First-principles data

| compound | symmetry | theory | result |
|---|---|---|---|
| NiPt2Si2 | P-1 | r2SCAN | D(E_F) with spin-orbit interaction 0.45 per eV per atom; cohesion energy calculated with SO coupling 5.38 eV/atom |
| Pt2AgZn6 | C2/m | r2SCAN | D(E_F) with spin-orbit interaction 0.29 per eV per atom |
| LaIrZn11 | C2/m | r2SCAN | D(E_F) with spin-orbit interaction 0.30 per eV per atom; cohesion energy calculated with SO coupling 2.30 eV/atom |
| Sc3PtGe3 | C2/m | r2SCAN | D(E_F) with spin-orbit interaction 0.42 per eV per atom |
| YSc2Au6 | C2/m | r2SCAN | D(E_F) with spin-orbit interaction 0.43 per eV per atom |
| Y2NbPt3Ge4 | P-4m2 | r2SCAN | D(E_F) with spin-orbit interaction 0.43 per eV per atom |
| CoPt14Zn | Amm2 | r2SCAN | D(E_F) with spin-orbit interaction 1.21 per eV per atom; cohesion energy calculated with SO coupling 4.97 eV/atom |
| Ta3W2Fe | P4/mmm | r2SCAN | D(E_F) with spin-orbit interaction 0.51 per eV per atom; cohesion energy calculated with SO coupling 7.12 eV/atom |
| SrIrInSn | R3m | r2SCAN | D(E_F) with spin-orbit interaction 0.47 per eV per atom |
| W2Mn2Fe2GaAl | P-4m2 | r2SCAN | D(E_F) with spin-orbit interaction 0.29 per eV per atom |
| La4AgTe2Se | P2/m | r²SCAN+rVV10 | D(E_F) with spin-orbit interaction 0.75 per eV per atom |
| Pd8Au2B | Imm2 | r2SCAN | D(E_F) with spin-orbit interaction 0.70 per eV per atom |
| BaPdInSn2 | I4mm | r2SCAN | D(E_F) with spin-orbit interaction 0.33 per eV per atom |
| Mg3Pt2Sn | Pmc21 | r2SCAN | D(E_F) with spin-orbit interaction 0.36 per eV per atom |
| CaAu6Al4 | P-6m2 | r2SCAN | D(E_F) with spin-orbit interaction 0.30 per eV per atom |
| Ba2SrTaO6 | P21/c | r2SCAN | D(E_F) with spin-orbit interaction 0.43 per eV per atom |
| FeInUS3 | Cmcm | r2SCAN | D(E_F) with spin-orbit interaction 0.44 per eV per atom |
| Mg14MnBi | P-6m2 | r2SCAN | D(E_F) with spin-orbit interaction 0.42 per eV per atom |
| HfV6Ga6 | Immm | r2SCAN | D(E_F) with spin-orbit interaction 0.55 per eV per atom |
| Sr3PtAu2 | Cmmm | r2SCAN | D(E_F) with spin-orbit interaction 0.52 per eV per atom |
| HfPd6Au2 | C2/m | r2SCAN | D(E_F) with spin-orbit interaction 0.34 per eV per atom |
| La6MnSb15 | Imm2 | r²SCAN+rVV10 | D(E_F) with spin-orbit interaction 0.29 per eV per atom |
| Ca6GaSn2 | P-62m | r2SCAN | D(E_F) with spin-orbit interaction 0.30 per eV per atom |
| Hf6NbAl5 | Cmmm | r2SCAN | D(E_F) with spin-orbit interaction 0.63 per eV per atom; cohesion energy calculated with SO coupling 5.37 eV/atom |